Computed values

With r2SCAN+rVV10, we obtain for KCaAsCl6 [P312, No. 149] a main component Vzz of the EFG tensor at K of -0.30 ×10²¹ V/m², an EFG asymmetry parameter η at the K site of 0.00, a K quadrupolar coupling constant CQ (absolute value) of 0.434 MHz, a position of the highest-frequency peak in the potassium NQR spectrum of 0.217 MHz, a main component Vzz of the EFG tensor at Ca of 0.96 ×10²¹ V/m² and an EFG asymmetry parameter η at the Ca site of 0.00.
With DFT-r2SCAN, we obtain for La2CuInS5 [Pnma, No. 62] a main component Vzz of the EFG tensor at Cu of 3.49 ×10²¹ V/m², an EFG asymmetry parameter η at the Cu site of 0.54, a Cu quadrupolar coupling constant CQ (absolute value) of 18.6 MHz, a position of the highest-frequency peak in the copper NQR spectrum of 9.73 MHz, a main component Vzz of the EFG tensor at In of 4.02 ×10²¹ V/m² and an EFG asymmetry parameter η at the In site of 0.31.
With r2SCAN+rVV10, we obtain for SrNiC [P4/nmm] a main component Vzz of the EFG tensor at Sr of -8.46 ×10²¹ V/m², an EFG asymmetry parameter η at the Sr site of 0.00, a Sr quadrupolar coupling constant CQ (absolute value) of 62.4 MHz, a position of the highest-frequency peak in the strontium NQR spectrum of 10.4 MHz, a main component Vzz of the EFG tensor at Ni of 0.80 ×10²¹ V/m² and an EFG asymmetry parameter η at the Ni site of 0.00.
Calculations on La4CoSnBi [Cmcm] with DFT-r2SCAN yield a main component Vzz of the EFG tensor at Co of -13.2 ×10²¹ V/m², an EFG asymmetry parameter η at the Co site of 0.00, a Co quadrupolar coupling constant CQ (absolute value) of 134 MHz, a position of the highest-frequency peak in the cobalt NQR spectrum of 28.7 MHz, a main component Vzz of the EFG tensor at Sn of -3.80 ×10²¹ V/m² and an EFG asymmetry parameter η at the Sn site of 0.07.
Calculations on BaLaTi2O6 [P4/mmm] with r2SCAN+U yield a main component Vzz of the EFG tensor at Ba of 3.01 ×10²¹ V/m², an EFG asymmetry parameter η at the Ba site of 0.00, a Ba quadrupolar coupling constant CQ (absolute value) of 17.2 MHz, a position of the highest-frequency peak in the barium NQR spectrum of 8.59 MHz, a main component Vzz of the EFG tensor at La of -1.09 ×10²¹ V/m² and an EFG asymmetry parameter η at the La site of 0.00.
With r2SCAN+rVV10, we obtain for In6SnI8 [R-3, No. 148] a main component Vzz of the EFG tensor at In of -2.26 ×10²¹ V/m², an EFG asymmetry parameter η at the In site of 0.56, an In quadrupolar coupling constant CQ (absolute value) of 42.1 MHz, a position of the highest-frequency peak in the indium NQR spectrum of 6.84 MHz, a main component Vzz of the EFG tensor at Sn of 1.08 ×10²¹ V/m² and an EFG asymmetry parameter η at the Sn site of 0.00.
Calculations on Y4GeAs3 [Pm-3m] with DFT-r2SCAN yield a main component Vzz of the EFG tensor at Ge of 0.00 ×10²¹ V/m², a main component Vzz of the EFG tensor at As of -1.52 ×10²¹ V/m², an EFG asymmetry parameter η at the As site of 0.00, an As quadrupolar coupling constant CQ (absolute value) of 11.4 MHz and a position of the highest-frequency peak in the arsenic NQR spectrum of 5.72 MHz.
With DFT-r2SCAN, we obtain for Sc4GeSiC2 [P-6m2, No. 187] a main component Vzz of the EFG tensor at Ge of -27.9 ×10²¹ V/m², an EFG asymmetry parameter η at the Ge site of 0.00, a Ge quadrupolar coupling constant CQ (absolute value) of 132 MHz, a position of the highest-frequency peak in the germanium NQR spectrum of 22.0 MHz, a main component Vzz of the EFG tensor at Si of -10.7 ×10²¹ V/m² and an EFG asymmetry parameter η at the Si site of 0.00.
With r2SCAN+rVV10, we obtain for Bi2SbAs [R-3m] a main component Vzz of the EFG tensor at Bi of -0.06 ×10²¹ V/m², an EFG asymmetry parameter η at the Bi site of 0.00, a Bi quadrupolar coupling constant CQ (absolute value) of 0.592 MHz, a position of the highest-frequency peak in the bismuth NQR spectrum of 0.099 MHz, a main component Vzz of the EFG tensor at Sb of 2.08 ×10²¹ V/m² and an EFG asymmetry parameter η at the Sb site of 0.00.
Calculations on CuIr2Te4 [Fd-3m, No. 227] with DFT-r2SCAN yield a main component Vzz of the EFG tensor at Cu of 0.00 ×10²¹ V/m², a main component Vzz of the EFG tensor at Te of -4.07 ×10²¹ V/m² and an EFG asymmetry parameter η at the Te site of 0.00.
With DFT-r2SCAN, we obtain for BaPd2InSn [P4/nmm] a main component Vzz of the EFG tensor at Ba of 1.57 ×10²¹ V/m², an EFG asymmetry parameter η at the Ba site of 0.00, a Ba quadrupolar coupling constant CQ (absolute value) of 8.98 MHz, a position of the highest-frequency peak in the barium NQR spectrum of 4.49 MHz, a main component Vzz of the EFG tensor at In of 0.54 ×10²¹ V/m² and an EFG asymmetry parameter η at the In site of 0.00.
Calculations on CaCuSn2 [Cmcm, No. 63] with DFT-r2SCAN yield a main component Vzz of the EFG tensor at Ca of 0.92 ×10²¹ V/m², an EFG asymmetry parameter η at the Ca site of 0.97, a Ca quadrupolar coupling constant CQ (absolute value) of 0.912 MHz, a position of the highest-frequency peak in the calcium NQR spectrum of 0.176 MHz, a main component Vzz of the EFG tensor at Cu of -1.51 ×10²¹ V/m² and an EFG asymmetry parameter η at the Cu site of 0.26.
With r2SCAN+rVV10, we obtain for Ba4Bi3 [I-43d] a main component Vzz of the EFG tensor at Ba of -5.17 ×10²¹ V/m², an EFG asymmetry parameter η at the Ba site of 0.00, a Ba quadrupolar coupling constant CQ (absolute value) of 29.5 MHz, a position of the highest-frequency peak in the barium NQR spectrum of 14.7 MHz, a main component Vzz of the EFG tensor at Bi of 5.66 ×10²¹ V/m² and an EFG asymmetry parameter η at the Bi site of 0.00.
With DFT-r2SCAN, we obtain for Pd2PtSi [Fmmm, No. 69] a main component Vzz of the EFG tensor at Si of -3.16 ×10²¹ V/m² and an EFG asymmetry parameter η at the Si site of 0.20.
With r2SCAN+rVV10, we obtain for LaSb3Te6 [P21/m, No. 11] a main component Vzz of the EFG tensor at La of -3.40 ×10²¹ V/m², an EFG asymmetry parameter η at the La site of 0.12, a La quadrupolar coupling constant CQ (absolute value) of 17.0 MHz and a position of the highest-frequency peak in the lanthanum NQR spectrum of 3.63 MHz.
Calculations on Ba2Ag2AsP [P-6m2] with r2SCAN+rVV10 yield a main component Vzz of the EFG tensor at Ba of -2.44 ×10²¹ V/m², an EFG asymmetry parameter η at the Ba site of 0.00, a Ba quadrupolar coupling constant CQ (absolute value) of 13.9 MHz, a position of the highest-frequency peak in the barium NQR spectrum of 6.95 MHz, a main component Vzz of the EFG tensor at As of -9.62 ×10²¹ V/m² and an EFG asymmetry parameter η at the As site of 0.00.
Calculations on CrNi3Pd4 [C2/m] with DFT-r2SCAN yield a main component Vzz of the EFG tensor at Cr of 0.27 ×10²¹ V/m², an EFG asymmetry parameter η at the Cr site of 0.90, a Cr quadrupolar coupling constant CQ (absolute value) of 0.977 MHz and a position of the highest-frequency peak in the chromium NQR spectrum of 0.550 MHz.
Calculations on LaRh6SiSb3 [P-6m2, No. 187] with DFT-r2SCAN yield a main component Vzz of the EFG tensor at Sb of 11.1 ×10²¹ V/m², an EFG asymmetry parameter η at the Sb site of 0.42, a Sb quadrupolar coupling constant CQ (absolute value) of 145 MHz and a position of the highest-frequency peak in the antimony NQR spectrum of 42.1 MHz.
Calculations on Ba3Al2As4 [C2/c, No. 15] with r2SCAN+rVV10 yield a main component Vzz of the EFG tensor at Al of -0.20 ×10²¹ V/m², an EFG asymmetry parameter η at the Al site of 0.45, an Al quadrupolar coupling constant CQ (absolute value) of 0.715 MHz and a position of the highest-frequency peak in the aluminum NQR spectrum of 0.207 MHz.
With DFT-r2SCAN, we obtain for La2Ga2Si [C2/m] a main component Vzz of the EFG tensor at Si of -2.49 ×10²¹ V/m² and an EFG asymmetry parameter η at the Si site of 0.19.
Calculations on KOH [P21/c, No. 14] with DFT-r2SCAN yield a main component Vzz of the EFG tensor at K of -1.51 ×10²¹ V/m², an EFG asymmetry parameter η at the K site of 0.69, a K quadrupolar coupling constant CQ (absolute value) of 2.21 MHz, a position of the highest-frequency peak in the potassium NQR spectrum of 1.19 MHz, a main component Vzz of the EFG tensor at O of 12.1 ×10²¹ V/m² and an EFG asymmetry parameter η at the O site of 0.05.
With DFT-r2SCAN, we obtain for CaZn4Si3 [P4/mmm] a main component Vzz of the EFG tensor at Ca of 0.81 ×10²¹ V/m², an EFG asymmetry parameter η at the Ca site of 0.00, a Ca quadrupolar coupling constant CQ (absolute value) of 0.804 MHz, a position of the highest-frequency peak in the calcium NQR spectrum of 0.172 MHz, a main component Vzz of the EFG tensor at Zn of -1.31 ×10²¹ V/m² and an EFG asymmetry parameter η at the Zn site of 0.88.
With DFT-r2SCAN, we obtain for KLi4Ag3F12 [Im-3, No. 204] a main component Vzz of the EFG tensor at K of 0.00 ×10²¹ V/m², a main component Vzz of the EFG tensor at Li of 0.03 ×10²¹ V/m², a main component Vzz of the EFG tensor at Ag of -14.1 ×10²¹ V/m², an EFG asymmetry parameter η at the Ag site of 0.07, a main component Vzz of the EFG tensor at F of 12.8 ×10²¹ V/m² and an EFG asymmetry parameter η at the F site of 0.18.
Calculations on C13H11NO [P-1] with r2SCAN+rVV10 yield a main component Vzz of the EFG tensor at O of -15.3 ×10²¹ V/m², an EFG asymmetry parameter η at the O site of 0.26, an O quadrupolar coupling constant CQ (absolute value) of 9.46 MHz, a position of the highest-frequency peak in the oxygen NQR spectrum of 2.80 MHz, a main component Vzz of the EFG tensor at N of -7.26 ×10²¹ V/m² and an EFG asymmetry parameter η at the N site of 0.26.